First-principles data

Crystal; Case; Method; Remark; Result
extra H atom at an interstitial site in a stack of monoclinic HfO2(001) between TaC(001) electrodes; d = 1.9 Å from the electrode's outermost plane, interface 1, 7.5×10¹³ cm^-2; DFT-HSE06; "one site in one model; not checked against measurements"; formation energy at the metal gate Fermi level, chemical potential from H2 molecules -0.10 eV
La on Hf's site in a stack of amorphous HfO2 and amorphous SiO2 between TiN(001) electrodes with 1.7 more O per nm²; at interface 1 (electrode/amorphous HfO2), 2.9 Å from the electrode's outer plane, bonded to 1 N and 6 O, 8.6×10¹³ per cm²; LAK; "one site in one model; includes a wider rearrangement of the stack; not checked against measurements"; ΔEf at the electrode Fermi energy (reference states: dhcp-La, hcp-Hf) 0.99 eV
Cl_O in the W(110)/a-Al2O3/W(110) stack with 6.2 excess O per nm²; 1.8 Å from the outermost electrode layer at interface 1, site with 1 Al + 3 W nearest neighbours, areal density 8.8×10¹³ cm⁻²; DFT-PBEsol; "one site in one model; the defect moves or rebonds away from this site; includes a wider rearrangement of the stack; not checked against measurements"; E_f at the electrode's EF (Cl2 and O2 molecule references) 3.17 eV
H interstitial in a TiN(001)/amorphous HfO2/TiN(001) stack; electrode side of interface 1, 3.2 Å from the interface, 8.6×10¹³ /cm²; DFT-PBEsol; "one site in one model; not checked against measurements"; formation energy at the metal gate Fermi level, chemical potential from H2 molecules 2.07 eV
Cl_i in the Mo(110)/a-Al2O3/Mo(110) stack with 6.2 excess O per nm²; d = 2.2 Å from the electrode's outermost plane, interface 1, 8.9×10¹³ cm^-2; LAK; "one site in one model; includes another atom's leaving its site; not checked against measurements"; formation energy at the metal gate Fermi level, chemical potential from Cl2 molecules -1.04 eV
O_i in an Ru(0001)/a-Al2O3/Ru(0001) stack; d = 1.4 Å from the electrode's outermost plane, interface 1, 10.5×10¹³ cm^-2; DFT-r2SCAN; "one site in one model; includes a wider rearrangement of the stack; not checked against measurements"; formation energy at the metal gate Fermi level, chemical potential from O2 molecules -3.12 eV
H_O in the TiN(001)/m-ZrO2(010)/TiN(001) stack with 5.5 excess O per nm²; 2.0 Å from the outermost electrode layer at interface 1, site with 1 Ti + 2 Zr nearest neighbours, areal density 9.2×10¹³ cm⁻²; LAK; "one site in one model; the defect moves or rebonds away from this site; includes another atom's leaving its site; includes a wider rearrangement of the stack; not checked against measurements"; E_f at the electrode's EF (H2 and O2 molecule references) 1.91 eV
V_O in the m-HfO2(010)/Mo(110) stack (two Mo(110) electrodes, O excess of 5.6 nm⁻²); site in the monoclinic-phase HfO2 film with 4 Hf bonds, 6.9 Å from the electrode's outermost plane at interface 2, 9.4×10¹³ cm⁻²; DFT-r2SCAN; "one site in one model; not checked against measurements"; "formation energy at the metal gate Fermi level, chemical potential from O2 molecules 6.75 eV; scavenging energy for moving this site's O to an interstitial site inside the electrode (negative = favourable) 5.90 eV; interface segregation energy of O from this site, nearer interface (negative if favourable) 2.77 eV"
O interstitial in a TaN(001)/amorphous HfO2/TaN(001) stack; electrode side of interface 1, 3.3 Å from the interface, 8.0×10¹³ /cm²; DFT-PBEsol; "one site in one model; includes a wider rearrangement of the stack; not checked against measurements"; formation energy at the metal gate Fermi level, chemical potential from O2 molecules -0.70 eV
O interstitial in a TiN(001)/amorphous Al2O3/TiN(001) stack; 7.4 Å off the electrode's outermost plane at interface 1, located in a-Al2O3, 8.6×10¹³ per cm²; DFT-r2SCAN; "one site in one model; includes another atom's leaving its site; includes a wider rearrangement of the stack; a lone defect's would differ; only one void was searched; not checked against measurements"; formation energy at the metal gate Fermi level, chemical potential from O2 molecules -5.63 eV
Pt vacancy in a stack of monoclinic HfO2(010) between Pt(111) electrodes; electrode termination layer at interface 1, bonded to 1 O and 9 Pt atoms, sheet density 9.4×10¹³/cm²; DFT-PBEsol; "one site in one model; not checked against measurements"; formation energy at the electrode's Fermi level (against fcc Pt) 1.37 eV
interstitial O in a stack of orthorhombic Hf0.5Zr0.5O2 between TiN(111) electrodes with 5.6 more O per nm²; 2.6 Å inside the electrode from interface 1, 6.3×10¹³ per cm²; DFT-PBEsol; "one site in one model; not checked against measurements"; formation energy at the metal gate Fermi level, chemical potential from O2 molecules 1.08 eV
O vacancy (V_O) in an MIM stack of amorphous Al2O3 with TaN(001) electrodes, 4.8 more O atoms/nm²; site in the amorphous Al2O3 film with 3 Al bonds, 7.8 Å from the electrode's outermost plane at interface 1, 8.0×10¹³ cm⁻²; DFT-HSE06; "one site in one model; includes a wider rearrangement of the stack; a lone defect's would differ; not checked against measurements"; "formation energy at the metal gate Fermi level, chemical potential from O2 molecules 5.45 eV; scavenging energy for moving this site's O to an interstitial site inside the electrode (negative = favourable) 4.98 eV; interface segregation energy of O from this site, nearer interface (negative if favourable) 3.09 eV"
O vacancy in a Ti3AlC(001)/amorphous HfO2/Ti3AlC(001) stack; site in the amorphous HfO2 film with 3 Hf bonds, 3.6 Å from the electrode's outermost plane at interface 2, 7.2×10¹³ cm⁻²; LAK; "one site in one model; far spins add noise; not checked against measurements"; "formation energy at the metal gate Fermi level, chemical potential from O2 molecules 6.88 eV; scavenging energy for moving this site's O to an interstitial site inside the electrode (negative = favourable) 2.82 eV; energy to transfer this site's O onto an already vacant C site of the electrode (negative if energetically favourable) 1.42 eV; interface segregation energy of O from this site, nearer interface (negative if favourable) 1.43 eV"
N_O in the Mo(110)/a-SiO2/Mo(110) stack with 1.8 excess O per nm²; 1.5 Å from the outermost electrode layer at interface 1, site with 2 Mo + 1 Si nearest neighbours, areal density 8.9×10¹³ cm⁻²; LAK; "one site in one model; includes a wider rearrangement of the stack; not checked against measurements"; E_f at the electrode's EF (N2 and O2 molecule references) 1.92 eV
Al on Si's site in a stack of amorphous SiO2 between TaN(001) electrodes with 4.0 more O per nm²; 2.4 Å from the electrode's outer plane at interface 1, at a site bonded to 4 O, 8.0×10¹³ per cm²; DFT-HSE06; "one site in one model; the defect moves or rebonds away from this site; includes another atom's leaving its site; a hybrid's energy for a metal is a doubtful reference; not checked against measurements"; formation energy at the electrode's Fermi level (against fcc Al and Si) -0.88 eV
F on O's site in a stack of amorphous SiO2 between Ru(0001) electrodes with 1.1 more O per nm²; 7.2 Å from the electrode's outer plane at interface 1, in the amorphous SiO2, at a site bonded to 2 Si, 10.5×10¹³ per cm²; DFT-HSE06; "one site in one model; includes a false magnetism of the electrode; far spins add noise; not checked against measurements"; E_f at the electrode's EF (F2 and O2 molecule references) 1.92 eV
aluminum substituted for hafnium in a stack of orthorhombic Hf0.5Zr0.5O2 sandwiched between tungsten (001) electrodes; sheet concentration 7.5×10¹³/cm², in orthorhombic Hf0.5Zr0.5O2 at a position bonded to 6 oxygen atoms, 3.1 Å off the electrode's outermost atomic layer at interface 1; DFT-r2SCAN; "one site in one model; not checked against measurements"; E_f at the electrode Fermi level, relative to fcc Al and hcp Hf 2.07 eV
N on O's site in a stack of amorphous SiO2 between TiN(001) electrodes with 1.7 more O per nm²; 9.7 Å from the electrode's outer plane at interface 1, in the amorphous SiO2, at a site bonded to 2 Si, 8.6×10¹³ per cm²; LAK; "one site in one model; a lone defect's would differ; not checked against measurements"; E_f at the electrode's EF (N2 and O2 molecule references) 4.55 eV
V_O in W(110)/a-HfO2/W(110); site in the amorphous HfO2 film with 4 Hf bonds, 4.1 Å from the electrode's outermost plane at interface 1, 8.8×10¹³ cm⁻²; DFT-HSE06; "one site in one model; includes a wider rearrangement of the stack; not checked against measurements"; "formation energy at the metal gate Fermi level, chemical potential from O2 molecules 4.96 eV; scavenging energy for moving this site's O to an interstitial site inside the electrode (negative = favourable) 5.47 eV; interface segregation energy of O from this site, nearer interface (negative if favourable) 0.59 eV"
W on Si's site in a stack of amorphous SiO2 between W(110) electrodes with 1.8 more O per nm²; interface 1, 2.2 Å from the electrode's outermost plane, site with 4 O neighbours, 8.8×10¹³ per cm²; LAK; "one site in one model; the defect moves or rebonds away from this site; includes another atom's leaving its site; includes a wider rearrangement of the stack; not checked against measurements"; formation energy at the electrode's Fermi level (against bcc W and Si) 2.46 eV
substitutional N at the O site in amorphous SiO2 between two Pt(111) electrodes; 1.3 Å from the outermost electrode layer at interface 1, site with 2 Pt + 1 Si nearest neighbours, areal density 9.9×10¹³ cm⁻²; LAK; "one site in one model; run without spin; not checked against measurements"; E_f at the electrode's EF (N2 and O2 molecule references) 1.99 eV